The band of the skeletal bend at CH bonded to two C and Ru (2 modes per cell) at the reacting site after the step O-H* + RuCpEt(CO)2 → O-Ru(C5H5)(CO)2* + C2H6 on α-cristobalite SiO2(101) with 4.9 single silanols per nm² (1.6 nm² cell) was studied in r²SCAN+rVV10 (remark: such values missed their lab check in r2SCAN+rVV10; the product may have lower forms), where its intensity-weighted average harmonic wavenumber equals 616 cm⁻¹ and its harmonic frequency ω of the deuterated analog (D for H) equals 575 cm⁻¹.